DFT results

crystal, symmetry, theory, result
Ruddlesden-Popper Sr3Mn2O7, -, DFT-r2SCAN, net magnetization 0.00 μ_B/atom
Ba2ThO4, Pbca, DFT-r2SCAN, shear modulus μ 34 GPa; Young modulus 90 GPa
Ag2Ga2Se3S, C2, r2SCAN+rVV10, V/N 23.4 Å³/atom
AuIrTe4, P2/m, DFT-HSE06, computed energy gap 0.00 eV